Calculated properties

Calculations on ordered Hf₀.₅Ti₀.₅GeO₄ (Pm) (+1.6% uniaxial strain along [010]) with PBEsol yield a computed VBM–CBM gap of 3.43 eV.
Calculations on ordered BaSe₀.₇₅S₀.₂₅ (Pm-3m) with GW (G0W0 from PBE) yield a computed VBM–CBM gap of 3.18 eV.